Calculated properties

r2SCAN gives In at the Σ5 (210)[001] symmetric tilt grain boundary in fcc Rh (substituting for Rh 1.2 Å from the boundary plane, one solute atom per 0.81 nm²) (remark: this method missed its lab check) an E<sub>seg</sub> relative to a substitutional site in bulk Rh (negative if bound) of -0.29 eV. r²SCAN+rVV10 predicts that the reaction Ta-O-H* + AlMe3 → Ta-O-AlMe2* + CH4 (next cycle's ligand exchange; following O-H* + TaCl5 → O-TaCl4* + HCl and then O-TaCl4* + H2O → O-TaCl3(OH)* + HCl and then O-TaCl3(OH)* + H2O → O-TaCl2(OH)2* + HCl and then O-TaCl2(OH)2* + H2O → O-TaCl(OH)3* + HCl and then O-TaCl(OH)3* + H2O → O-Ta(OH)4* + HCl; the grafted Ta is bonded to one O and one OH of the surface) on hydroxylated α-cristobalite SiO<sub>2</sub>(101) (single silanols, 4.9 OH/nm²) (lateral cell size 1.63 nm²) has a saddle-point distance R(H···C) of the bond formed in the reaction of 1.56 Å, a saddle-point distance R(Al···O) of the bond formed in the reaction of 1.88 Å, a TS bond length of the scissile O-H bond of 1.13 Å, a TS bond length of the scissile Al-C bond of 2.10 Å and a lower limit of the transition-state imaginary vibrational frequency of 943 cm^-1. r²SCAN on HSE06 geometries predicts that the yttrium–carbon complex (YAl–CO) in α-Al<sub>2</sub>O<sub>3</sub> (R-3c) (charge -1, spin 1/2, about C1 symmetry, nucleus: Al with 5 O at 1.88 to 2.07 Å and 1 C at 1.89 Å, 1.89 Å from the atom with the most spin) (remark: the isotropic part lacks core polarization) has an a<sub>iso</sub>(²⁷Al) of -46.7 MHz and a ²⁷Al anisotropic hyperfine constant b (A∥ = a + 2b) of 1.20 MHz. HSE06 on r²SCAN geometries predicts that a Zn atom (bonded to 4 O; 3.48 Å from the defect) at an O vacancy holding one H (charge -1; as H on metal; the missing O was bonded to 3 Ga; nearest metals Ga at 1.2 Å, Ga at 1.8 Å, Ga at 2.8 Å, Ga at 2.9 Å and Zn at 3.5 Å) in non-crystalline Ga-Zn oxide of metal composition Ga:Zn = 2:1 (remark: such values missed their lab check; a learned potential made the glass; metals trap two of the electrons) has a ⁶⁷Zn quadrupole coupling constant (C_Q) of 24.6 MHz. binary-encounter-Bethe (BEB) theory on G0W0 levels//ωB97X-D3(BJ) gives gaseous NbO(NH2) (name: amidooxoniobium) (remark: not checked against measurements) a maximum of the total ionization cross section σ<sub>ion</sub>(E) for electron collisions of 10.4 Å² and a position of the maximum in the electron ionisation cross-section of 73 eV. PBE0-D3(BJ) on r²SCAN+rVV10 geometries gives the reaction Hf-O + HBr → Hf-Br + H-O of one molecule with one Hf-O bond in HfSiO<sub>4</sub> in the amorphous state (one typical site: 2.11 Å bond, attacked Hf with 6 O neighbors, leaving O with 1 Si and 2 Hf neighbors, angles to the bond 92° and 135°) (remark: barely checked against measurements; a learned potential made the glass; probably about 0.2 eV too low, to judge by coupled cluster on molecules; the search is unsure in glasses with a metal; next to no barrier is left with zero-point energy; the attacked bond doesn't fully break) an activation barrier ΔE‡ referenced to the molecule's most stable precursor state at the bond of 0.04 eV. r²SCAN+rVV10 gives Os/Pt(100) (single adatom) (remark: the adatom is metastable, as it's lower once it enters or rearranges the surface) a shortest adatom–Pt bond length at the global-minimum site of 2.49 Å, a height h at the preferred adsorption site, above the top atom of the clean surface of 1.48 Å, a net Bader charge at the lowest-energy adsorption site of 0.43 e and an adatom local spin magnetic moment, magnitude, by Hirshfeld analysis at the energetically most favourable site of 2.52 Bohr magnetons. r²SCAN+rVV10 predicts that antipolar orthorhombic (Pbca) ZrO2 with Y on 12.5% of the cation sites and compensating vacancies on 3.12% of the O sites (clamped to the polar phase's (111) plane at -2% biaxial strain, in its own lowest orientation, one quasi-random Zr28Y4O62 cell) (remark: not checked against measurements) has a minimum pseudocubic lattice parameter of 5.081 Å, a middle pseudocubic lattice parameter of 5.117 Å and a longest pseudocubic lattice parameter of 5.206 Å. PBEsol on r²SCAN geometries gives amorphous GeS<sub>2</sub> with one added Co atom (charge state q = 0, arithmetic mean over cells) (remark: not checked against measurements; a learned potential made the glass; charge or spin leaves the guest in some cells; an electronic state is unsure; the guest binds to a flaw of the glass in some cells) an overall barrier to travel 10 Å from the most stable position of 1.90 eV. LDA predicts that monoclinic HfO<sub>2</sub> (space group P21/c) in which yttrium substitutes for 6.25% of the cations, filling one by one consecutive cation layers normal to b of the polar phase, and 1.56% of the oxygen sites are left empty to compensate (Hf<sub>30</sub>Y<sub>2</sub>O<sub>63</sub> cell at its equilibrium lattice parameters) has a mean static dielectric constant at fixed strain of 17.3, a lowest principal static dielectric constant at constant strain of 14.3, an intermediate principal static κ at fixed strain of 18.0 and a maximum principal value of the clamped static dielectric tensor (constant strain) of 19.5. harmonic transition-state theory on optB88-vdW//rev-vdW-DF2 predicts that the reaction CH3CH2OH* → CH2CH2OH* + H* on Ir(111) precovered with 2.5 Me-amd per nm² (1.61 nm² cell, Me-amd: N,N'-dimethylacetamidinate) (remark: the same calculation in rev-vdW-DF2 missed its lab check on clean surfaces' barriers; any barrier to entering the layer is left out) has a log10 γ (reaction probability per gas-phase collision with the surface, no blocking by the layer, 300 °C) of -5.7. HSE06 on r²SCAN geometries predicts that an O atom (bonded to 1 In and 2 Ga; 2.53 Å from the defect) at interstitial H (charge -1; as H on metal; nearest metals In at 1.9 Å, In at 2.0 Å, Ga at 3.0 Å, Ga at 3.2 Å and In at 3.4 Å) in amorphous In-Ga-Zn oxide (In:Ga:Zn = 2:3:1) (remark: such values missed their lab check; a learned potential made the glass; the structure isn't a minimum in HSE06; usually not the lowest form at this charge; the sign means little, as η is near 1) has an electric quadrupole coupling constant C_Q of the O-17 nucleus of 4.59 MHz.